Simulation summary

- YOI [C2/m, No. 12]: r²SCAN+D4 conduction-band density of states effective mass 2.80 mₑ, smallest vertical gap to the next band up among states near the conduction band edge 0.01 eV, m*e along the lightest axis 0.88 mₑ, electron effective mass in the heaviest direction 8.47 mₑ, energy separation to the next conduction band at the CBM 0.14 eV, hole density-of-states effective mass 4.31 mₑ
- RbPbBr3 [Cmcm, No. 63]: r²SCAN+rVV10 conduction-band density of states effective mass 1.02 mₑ, m*e along the lightest axis 0.33 mₑ, electron effective mass in the heaviest direction 1.33 mₑ, energy separation to the next conduction band at the CBM 0.02 eV, hole density-of-states effective mass 1.20 mₑ, hole effective mass in the lightest direction 0.45 mₑ